DFT results

substitutional Br on the S site in freestanding 2H-MoS2 monolayer by r2SCAN+rVV10 (remark: such values missed their lab check) => (1+/0) charge transition level above the VBM 1.12 eV, (1+/0) charge transition level below the CBM 0.64 eV, (+1/0) charge transition level relative to the vacuum level -5.04 eV, (0/1-) charge transition level above the VBM 1.99 eV, (0/1-) charge transition level below the CBM -0.23 eV, (0/-1) charge transition level relative to the vacuum level -4.17 eV